{"compound": "In", "space_group": "R-3m", "method": "r2SCAN", "DOS at EF [per eV per atom]": 0.46}
{"compound": "orthorhombic Sr3Au7Ge4", "space_group": "Imm2", "method": "r2SCAN", "DOS at EF [per eV per atom]": 0.28}
{"compound": "tetragonal Sc2MgPd4Al", "space_group": "P4/mmm", "method": "r2SCAN", "DOS at EF [per eV per atom]": 0.51}
{"compound": "CrNi6Rh2", "space_group": "C2/m", "method": "r2SCAN", "DOS at EF [per eV per atom]": 1.20}
{"compound": "orthorhombic Nb3VMo8", "space_group": "Immm", "method": "r2SCAN", "DOS at EF [per eV per atom]": 0.47}
{"compound": "rhombohedral YNi3", "space_group": "R-3m", "method": "r2SCAN", "DOS at EF [per eV per atom]": 0.72}
{"compound": "monoclinic Ca2GaSn2", "space_group": "C2/m", "method": "r2SCAN", "DOS at EF [per eV per atom]": 0.36}
{"compound": "trigonal CaHf2P3", "space_group": "P-3m1", "method": "r2SCAN", "DOS at EF [per eV per atom]": 0.23}
{"compound": "W7Mo", "space_group": "R-3m", "method": "r2SCAN", "DOS at EF [per eV per atom]": 0.37}
{"compound": "orthorhombic Pd3AgAu2", "space_group": "Cmmm", "method": "r2SCAN", "DOS at EF [per eV per atom]": 0.45}
{"compound": "CaAu4Ge", "space_group": "Pmma", "method": "r2SCAN", "DOS at EF [per eV per atom]": 0.34}
{"compound": "monoclinic Ag3RuI2Cl6", "space_group": "C2/m", "method": "r²SCAN+rVV10", "DOS at EF [per eV per atom]": 0.40}
{"compound": "Hf9Mo4Ge", "space_group": "P63/mmc", "method": "r2SCAN", "DOS at EF [per eV per atom]": 0.57}
{"compound": "monoclinic Au8Sn3Bi3", "space_group": "C2/m", "method": "r2SCAN", "DOS at EF [per eV per atom]": 0.39}
{"compound": "cubic YScRuPt", "space_group": "F-43m", "method": "r2SCAN", "DOS at EF [per eV per atom]": 0.34}
{"compound": "tetragonal La2Cu3AuGe4", "space_group": "P-4m2", "method": "r2SCAN", "DOS at EF [per eV per atom]": 0.33}
{"compound": "orthorhombic Y6Zn2Ga", "space_group": "Immm", "method": "r2SCAN", "DOS at EF [per eV per atom]": 0.77}
{"compound": "orthorhombic Pd5Sn3", "space_group": "Cmmm", "method": "r2SCAN", "DOS at EF [per eV per atom]": 0.36}
{"compound": "tetragonal FeRhIr", "space_group": "I4mm", "method": "r2SCAN", "DOS at EF [per eV per atom]": 0.96}
{"compound": "PaCoP", "space_group": "P-3m1", "method": "r2SCAN", "DOS at EF [per eV per atom]": 0.69}
{"compound": "Sr3Pd3Cu", "space_group": "C2/m", "method": "r2SCAN", "DOS at EF [per eV per atom]": 0.30}
{"compound": "tetragonal Sc2TiZnO", "space_group": "P4/mmm", "method": "r2SCAN", "DOS at EF [per eV per atom]": 0.51}
{"compound": "tetragonal BiIn3Te2", "space_group": "I4/mmm", "method": "r²SCAN+rVV10", "DOS at EF [per eV per atom]": 0.33}
{"compound": "Mg2Pt4ZnSi3", "space_group": "P-4m2", "method": "r2SCAN", "DOS at EF [per eV per atom]": 0.33}